{"formula": "Co2 Mn1", "sg": "#139", "xc": "r2SCAN+SOC", "orbital contribution to the Mn magnetic moment with spins oriented along the c axis [μ_B]": 0.014, "orbital contribution to the Co magnetic moment with spins oriented along the c axis [μ_B]": 0.068, "orbital contribution to the Mn magnetic moment with spins oriented along the a axis [μ_B]": 0.016}
{"formula": "La1 O6 Ru1 Sr2", "sg": "#12", "xc": "r2SCAN+SOC", "μ_orb of Ru (spins ∥ [−0.12 1 0.03]) [μ_B]": -0.020, "μ_orb of Ru (spins ∥ [1 0.24 0.94]) [μ_B]": -0.017}
{"formula": "C1 Fe1 Mg1 Rh2", "sg": "#123", "xc": "r2SCAN+SOC", "orbital contribution to the Fe magnetic moment with spins oriented along the c axis [μ_B]": 0.074, "orbital contribution to the Fe magnetic moment with spins oriented along the a axis [μ_B]": 0.024}
{"formula": "Y2NbMnSi2", "sg": "P-4m2", "xc": "r2SCAN+SOC", "orbital contribution to the Y magnetic moment with spins oriented along the c axis [μ_B]": -0.005, "orbital contribution to the Mn magnetic moment with spins oriented along the c axis [μ_B]": 0.015, "orbital contribution to the Y magnetic moment with spins oriented along the a axis [μ_B]": -0.004, "orbital contribution to the Mn magnetic moment with spins oriented along the a axis [μ_B]": 0.006}
{"formula": "Cu4 Mn1 Zn1", "sg": "#12", "xc": "r2SCAN+SOC", "μ_orb of Mn (spins ∥ b) [μ_B]": 0.011, "μ_orb of Mn (spins ∥ [1 0 −0.03]) [μ_B]": 0.010}
{"formula": "monoclinic NiCo2Se4", "xc": "r2SCAN+SOC", "μ_orb of Co (spins ∥ b) [μ_B]": 0.019, "μ_orb of Ni (spins ∥ [0.02 0 1]) [μ_B]": 0.055, "μ_orb of Co (spins ∥ [0.02 0 1]) [μ_B]": 0.012}
{"formula": "Zr4MnCu", "sg": "P4/mcc", "xc": "r2SCAN+SOC", "orbital contribution to the Mn magnetic moment with spins oriented along the c axis [μ_B]": -0.001, "orbital contribution to the Mn magnetic moment with spins oriented along the a axis [μ_B]": -0.004}
{"formula": "Fe1 Ge1 V2", "sg": "#40", "xc": "r2SCAN+SOC", "orbital contribution to the Fe magnetic moment with spins oriented along the c axis [μ_B]": 0.044, "μ_orb of Fe (spins ∥ b) [μ_B]": 0.044}
{"formula": "Fe5 Ga1 Zn2", "sg": "#139", "xc": "r2SCAN+SOC", "orbital contribution to the Zn magnetic moment with spins oriented along the c axis [μ_B]": -0.002, "orbital contribution to the Ga magnetic moment with spins oriented along the c axis [μ_B]": -0.003, "orbital contribution to the Zn magnetic moment with spins oriented along the a axis [μ_B]": -0.003, "orbital contribution to the Ga magnetic moment with spins oriented along the a axis [μ_B]": -0.001}
{"formula": "alpha-manganese telluride", "xc": "r2SCAN+SOC", "orbital contribution to the Mn magnetic moment with spins oriented along the c axis [μ_B]": 0.030, "orbital contribution to the Mn magnetic moment with spins oriented along the a axis [μ_B]": 0.031}
{"formula": "CrPt2Sn4", "sg": "R-3m", "xc": "r2SCAN+SOC", "orbital contribution to the Pt magnetic moment with spins oriented along the c axis [μ_B]": 0.007, "orbital contribution to the Cr magnetic moment with spins oriented along the a axis [μ_B]": -0.004, "orbital contribution to the Pt magnetic moment with spins oriented along the a axis [μ_B]": 0.003}
{"formula": "Al3 Fe1 Nb2", "sg": "#194", "xc": "r2SCAN+SOC", "orbital contribution to the Fe magnetic moment with spins oriented along the a axis [μ_B]": 0.078}
{"formula": "Fe1 P1 Pd5", "sg": "#123", "xc": "r2SCAN+SOC", "orbital contribution to the Fe magnetic moment with spins oriented along the c axis [μ_B]": 0.065, "orbital contribution to the Fe magnetic moment with spins oriented along the a axis [μ_B]": 0.058}
{"formula": "chromium dihydride (CrH2)", "sg": "#139", "xc": "r2SCAN+SOC", "orbital contribution to the Cr magnetic moment with spins oriented along the c axis [μ_B]": -0.008, "orbital contribution to the Cr magnetic moment with spins oriented along the a axis [μ_B]": -0.019}
{"formula": "Co1 Ge1 Pt2", "sg": "#69", "xc": "r2SCAN+SOC", "μ_orb of Ge (spins ∥ b) [μ_B]": 0.004, "orbital contribution to the Co magnetic moment with spins oriented along the a axis [μ_B]": 0.034}
{"formula": "Mn1 Ta1 Te4", "sg": "#12", "xc": "r2SCAN+SOC", "μ_orb of Mn (spins ∥ [401]) [μ_B]": 0.053, "μ_orb of Ta (spins ∥ [401]) [μ_B]": -0.047, "μ_orb of Mn (spins ∥ b) [μ_B]": 0.050}
{"formula": "Co2 Ga2 Mn2 Ni1 Pt1", "sg": "#115", "xc": "r2SCAN+SOC", "orbital contribution to the Mn magnetic moment with spins oriented along the c axis [μ_B]": 0.024, "orbital contribution to the Mn magnetic moment with spins oriented along the a axis [μ_B]": 0.025}
{"formula": "Fe1 Ru1 Sc1 Ta1", "sg": "#216", "xc": "r2SCAN+SOC", "orbital contribution to the Fe magnetic moment with spins oriented along the c axis [μ_B]": 0.021, "orbital contribution to the Fe magnetic moment with spins oriented along the a axis [μ_B]": 0.018}
{"formula": "Hf2CoAl3", "sg": "P63/mmc", "xc": "r2SCAN+SOC", "orbital contribution to the Hf magnetic moment with spins oriented along the c axis [μ_B]": -0.018, "orbital contribution to the Hf magnetic moment with spins oriented along the a axis [μ_B]": -0.027}
{"formula": "dibarium ferrite (Ba2Fe2O5)", "sg": "#15", "xc": "r2SCAN+SOC", "μ_orb of Fe (spins ∥ [0.54 0 1]) [μ_B]": 0.016, "μ_orb of Fe (spins ∥ [1 0 −0.57]) [μ_B]": 0.016}
{"formula": "V2FeCo9", "sg": "P4/mmm", "xc": "r2SCAN+SOC", "orbital contribution to the Fe magnetic moment with spins oriented along the c axis [μ_B]": 0.054, "orbital contribution to the Fe magnetic moment with spins oriented along the a axis [μ_B]": 0.053}
{"formula": "Co3 Fe1", "sg": "#11", "xc": "r2SCAN+SOC", "μ_orb of Fe (spins ∥ [−0.03 0 1]) [μ_B]": 0.052, "μ_orb of Fe (spins ∥ [1 0 0.20]) [μ_B]": 0.053}
{"formula": "Fe5 Ge1 Pt6", "sg": "#71", "xc": "r2SCAN+SOC", "orbital contribution to the Ge magnetic moment with spins oriented along the a axis [μ_B]": -0.008, "μ_orb of Ge (spins ∥ b) [μ_B]": -0.006}
{"formula": "Cl6 Cs1 Mn1 Rh1", "sg": "#149", "xc": "r2SCAN+SOC", "orbital contribution to the Mn magnetic moment with spins oriented along the c axis [μ_B]": 0.005, "μ_orb of Mn (spins ∥ [1 −1 0]) [μ_B]": 0.004}
{"formula": "Mn1 Rh1 Si2 Y1", "sg": "#119", "xc": "r2SCAN+SOC", "μ_orb of Y (spins ∥ [3 0 −1]) [μ_B]": 0.000, "μ_orb of Mn (spins ∥ [3 0 −1]) [μ_B]": 0.023, "μ_orb of Y (spins ∥ b) [μ_B]": 0.002, "μ_orb of Mn (spins ∥ b) [μ_B]": 0.023}
{"formula": "Fe5SiB2", "sg": "I4/mcm", "xc": "r2SCAN+SOC", "orbital contribution to the B magnetic moment with spins oriented along the c axis [μ_B]": -0.002, "orbital contribution to the B magnetic moment with spins oriented along the a axis [μ_B]": -0.002}
{"formula": "Ru4 V5 W1", "sg": "#123", "xc": "r2SCAN+SOC", "orbital contribution to the W magnetic moment with spins oriented along the c axis [μ_B]": -0.005, "orbital contribution to the W magnetic moment with spins oriented along the a axis [μ_B]": -0.005}
{"formula": "Co1 Pd2", "sg": "#71", "xc": "r2SCAN+SOC", "μ_orb of Pd (spins ∥ b) [μ_B]": 0.029, "orbital contribution to the Pd magnetic moment with spins oriented along the c axis [μ_B]": 0.026}
{"formula": "Mn1 Ru1 Zn2", "sg": "#139", "xc": "r2SCAN+SOC", "orbital contribution to the Mn magnetic moment with spins oriented along the c axis [μ_B]": 0.020, "orbital contribution to the Ru magnetic moment with spins oriented along the c axis [μ_B]": 0.034, "orbital contribution to the Zn magnetic moment with spins oriented along the c axis [μ_B]": -0.001, "orbital contribution to the Mn magnetic moment with spins oriented along the a axis [μ_B]": 0.011, "orbital contribution to the Ru magnetic moment with spins oriented along the a axis [μ_B]": 0.039, "orbital contribution to the Zn magnetic moment with spins oriented along the a axis [μ_B]": -0.002}
{"formula": "Cu3 Ge4 La2 Mn1", "sg": "#115", "xc": "r2SCAN+SOC", "orbital contribution to the La magnetic moment with spins oriented along the c axis [μ_B]": -0.002, "orbital contribution to the Mn magnetic moment with spins oriented along the c axis [μ_B]": 0.008, "orbital contribution to the La magnetic moment with spins oriented along the a axis [μ_B]": -0.002, "orbital contribution to the Mn magnetic moment with spins oriented along the a axis [μ_B]": 0.007}
{"formula": "Co5Ir4", "sg": "I4/mmm", "xc": "r2SCAN+SOC", "orbital contribution to the Ir magnetic moment with spins oriented along the c axis [μ_B]": 0.071, "orbital contribution to the Ir magnetic moment with spins oriented along the a axis [μ_B]": 0.057}
{"formula": "La2Ni15Cu2", "sg": "R-3m", "xc": "r2SCAN+SOC", "orbital contribution to the La magnetic moment with spins oriented along the c axis [μ_B]": -0.011, "orbital contribution to the La magnetic moment with spins oriented along the a axis [μ_B]": -0.007}